tetragonal ordered FeSe0.5Te0.5 (P4/nmm) | PBE+D3(BJ) | unit cell dimension a: 3.551 Å | unit-cell parameter c: 11.95 Å | density ρ: 7.014 g/cc | mean nearest-neighbor separation: 2.429 Å | min. Fe–1NN distance: 2.386 Å | distance from Fe to its farthest first-shell neighbor: 2.559 Å
ZrW4Ti3Si8 (Pm), -1.5% uniaxial strain along [100] | PBE | unit cell dimension a: 6.022 Å | cell length b: 4.033 Å | unit-cell parameter c: 9.791 Å | density ρ: 8.344 g/cc | mean nearest-neighbor separation: 2.531 Å | min. Si–1NN distance: 2.497 Å